| crystal | system | functional | remark | barrier to the wall stepping through the defect in the more favorable direction [eV] | harder-direction activation barrier for a domain-wall step across the defect [eV] | largest overall uphill energy for the domain wall to get past the defect, easier of the two directions [eV] | ΔE_barrier for the DW to pass the defect, overall, harder direction [eV] |
|---|---|---|---|---|---|---|---|
| Sr dopant on the Hf site at the 180° (100) domain wall in orthorhombic Pca2_1 HfO₂ | tetragonal motif maintained across the boundary, polar layers not offset, defect with charge -2 at (0, 0, 0) in the paraelectric parent cell, 51 Å² of boundary per defect, boundary motion via O ions shifting inside their own cation tetrahedra | PBEsol on r²SCAN+rVV10 geometries | not checked against measurements; the fixed cell favours places midway through a step; depends on the cell's width; uncorrected for its images' field, which can attract the wall | 0.005 | 0.006 | 0.482 | 0.491 |
| N in place of O at the 180° domain wall on (100) in polar orthorhombic (Pca21) Hf0.5Zr0.5O2 | with the tetragonal pattern kept and the polar layers in register, cations ordered in planes that alternate along c, charge -1, defect at (0.25, 0.75, 0.25) of the non-polar parent's cell, 3-fold O site, one defect per 51 Å² of wall, wall moving with oxygen staying in its cation tetrahedron | LDA on r²SCAN+rVV10 geometries | not checked against measurements; the fixed cell favours places midway through a step; depends on the cell's width; uncorrected for its images' field, which can attract the wall | 0.225 | 0.358 | 0.372 | 0.399 |